Calculated properties

Calculations on the decomposition of adsorbed Mo(HBr)(NH)Br3 to adsorbed Mo(NH)Br3 and HBr over the Mo/N-terminated (001) surface of β-Mo2N with r2SCAN+rVV10//rev-vdW-DF2 (remark: this method puts whole depositions too far uphill; the program warned about an electronic state) yield a reaction energy for separately adsorbed reactants and products of -0.09 eV. With r²SCAN, we obtain for Nb on Si's site in Si2CN4 [Aea2] a d_min(Nb–N), q = +1 of 1.90 angstrom, an off-center distance of the Nb dopant, charge state +1 of 0.16 angstrom, a d_min(Nb–N), q = 0 of 1.97 angstrom, an off-center distance of the Nb dopant, charge state 0 of 0.28 angstrom, a d_min(Nb–N), q = -1 of 2.05 angstrom and an off-center distance of the Nb dopant, charge state -1 of 0.44 angstrom. With RPBE//rev-vdW-DF2, we obtain for the dissociation of adsorbed SiH2I2 into adsorbed SiHI2 and H on Co/Si-terminated CoSi(100) with 8.5 preadsorbed Cl atoms per nm² (periodic surface cell of 1.17 square nanometres) (remark: not checked against measurements; the surface itself rearranges; it may split as it lands; the layer rearranges into a higher form than its reference, and a lower one may exist) a reaction energy for separately adsorbed reactants and products of 2.49 eV. Calculations on the reaction Mo((CH3)3CN)2(N(CH3)2)2* → Mo((CH3)3CN)2(CH3NCH2)(N(CH3)2)* + H* on Si-terminated tetragonal MoSi2(112) precovered with 3.6 I per nm² (1.65 nm² cell) with harmonic transition-state theory on r2SCAN+rVV10//rev-vdW-DF2 (remark: the same calculation in rev-vdW-DF2 missed its lab check on clean surfaces' barriers; any barrier to entering the layer is left out; may be too fast, as any rise to the separated fragments isn't counted) yield a log10 of the probability of reaction per impinging gas molecule at 300 °C, provided the layer does not block it of 0.0. Calculations on one Cl atom on free-standing graphene with a divacancy whose 4 rim atoms are replaced by N and O in turn (permeation TS) with r2SCAN+rVV10 (remark: bonds of the sheet break open) yield a net magnetic moment of 0.99 μB. With DD-PBE0 on HSE06 geometries, we obtain for the Ti–B complex (Ti_Mg–B_Mg) in rock-salt magnesium oxide (charge -1, spin 1, about Cs symmetry, nucleus: Ti with 6 O at 2.08 to 2.28 Å and 1 B at 2.17 Å, part of the defect and with the most spin) (remark: transition-metal guests' couplings missed their lab check; much of the isotropic part may be the PAW potential's error; the orbital term is left out, and may be large) an isotropic hyperfine parameter a for ⁴⁷Ti of 32.3 MHz. With rev-vdW-DF2, we obtain for the Langmuir–Hinshelwood step H2O* + F* → HF* + OH* on the (321) surface of Mo precovered with 10.8 F per nm² (periodic surface cell of 1.11 square nanometres) (remark: not checked against measurements) a reaction energy for separately adsorbed reactants and products of -0.11 eV. With HSE06, we obtain for the Si–Al complex (Si_Hf–Al_Si) in hafnium silicate (HfSiO4) [I4_1/amd] (charge 0, spin 1/2, about C1 symmetry, nucleus: O with 2 Si at 1.64 to 1.93 Å and 1 Hf at 2.19 Å, 2.48 Å from the atom with the most spin) (remark: a lower, rearranged state exists) a spin-up minus spin-down p occupation in the atom's PAW sphere of 0.012 electrons. Calculations on an O atom (bonded to 3 In; 3.47 Å from the defect) at interstitial H (charge -1; as a hydroxyl; nearest metals In at 2.6 Å, In at 2.7 Å, In at 2.9 Å, In at 3.2 Å and In at 3.2 Å) in non-crystalline In2O3 with HSE06 on r2SCAN geometries (remark: such values missed their lab check; a learned potential made the glass; metals trap two of the electrons, and in HSE06 such forms are almost never as stable as charge +1; includes a lasting rearrangement of the glass) yield a ¹⁷O quadrupolar coupling constant C_Q of 4.27 MHz. With r2SCAN+rVV10//rev-vdW-DF2, we obtain for HI adsorbate on Ru(0001) predosed with 1.3 cod per square nanometre (1.59 nm² cell, cod: 1,5-cyclooctadiene) (remark: the same calculation in rev-vdW-DF2 missed its lab check on clean surfaces) a ΔE_ads (negative for stable adsorption) of -0.86 eV. With r2SCAN on HSE06 geometries, we obtain for Pd on Hf's site in monoclinic HfO2 [P21/c] (charge +1, spin 1/2, about C1 symmetry, nucleus: O with 3 Hf at 2.04 to 2.18 Å, 2.72 Å from the atom with the most spin) (remark: in a test radical the isotropic part was over 25% off the all-electron value) a ¹⁷O A_iso of -13.5 MHz and an anisotropic ¹⁷O hyperfine coupling constant b (A∥ = a + 2b) of -12.4 MHz. With ωB97M-V//ωB97X-D3(BJ), we obtain for gaseous Mg(OH)(dmap) (name: (1-dimethylamino-2-propoxo)(hydroxo)magnesium) (remark: not checked against measurements) a vertical ionization energy of 8.77 eV and an adiabatic IE with rearrangement upon ionization of 8.04 eV. Calculations on the gas-phase reaction IrCl3 + H2 → IrHCl2 + HCl with CCSD(T)//PBE0-D3(BJ) (remark: not checked against measurements; the program warned about an electronic state) yield a heat of reaction at 298 K (ΔH, negative if exothermic) of -34.6 kJ mol⁻¹. With HSE06 on r2SCAN geometries, we obtain for InAlP2 (P-4m2) with Se on 6.25% of the P sites (1.4×10²¹ cm⁻³) (ordered alloy, periodic array of neutral dopants, at the undoped r2SCAN lattice, no spin-orbit coupling) (remark: not checked against measurements) a doping-induced valence band edge shift (aligned at the host cores) of -0.104 eV, a band-unfolding weight of the VBM state of 97 %, a Se character of the VBM of 2.9 %, a change in CBM energy due to doping, with the host atom cores as reference of -0.130 eV, an unfolded spectral weight of the conduction band minimum of 93 % and a projection of the CBM state onto Se of 3.5 %. Calculations on an N atom (in C6H18N3Zr; bonded to 2 C and Zr; one of 2 alike) of the adsorbed product of the step O-H* + Zr(NMe2)4 → O-Zr(NMe2)3* + HNMe2 on hydroxylated β-Ga2O3(010) surface with 5.8 terminal and 5.8 bridging OH groups per nm² (areal coverage of 0.73 per square nanometer) with r2SCAN ΔSCF on r2SCAN+rVV10 geometries (remark: not checked against measurements; the product may have lower forms) yield a change in N 1s binding energy from that of N bonded to 2 C and Zr in tetrakis(dimethylamino)zirconium vapour of -0.76 eV, an initial-state effect on the N 1s XPS shift from N bound to 2 C and Zr in the free Zr(NMe2)4 molecule of 0.06 eV and a ΔBE_FS(N 1s) vs. N bonded to 2 C and Zr in gas-phase Zr(N(CH3)2)4 of -0.82 eV. Calculations on Re_5 cluster on the bare TiSi2(001) surface of the C54 phase (lowest-energy isomer identified, without surface reaction) with PBEsol (remark: the same calculation in r2SCAN+rVV10 missed its lab check; rests on an intact structure that is metastable against reacting with the surface; the thin slab distorts; the surface is metastable, as it has a lower form) yield a per-atom energy with the bulk metal as zero of 1.45 eV, an E_bind per atom, free-atom reference (positive = stable) of 7.34 eV and an E_3 + E_2 − EN (adsorbed clusters, N the total number of atoms) of 2.22 eV.